crystal  symmetry  method  remark  result
Cu1 Ni1 Ta1 Zn1  F-43m  r2SCAN-L  -  near-Fermi-level density of states (DOS, window half-width ≈ 0.2 eV) 0.398 states/eV per atom; mean carrier speed at the Fermi energy 3.652 10⁵ m/s
In1 K1 O2  R3m  DFT-PBEsol  without LO-TO splitting  maximum zone-center phonon frequency (no LO-TO splitting) 469 cm-1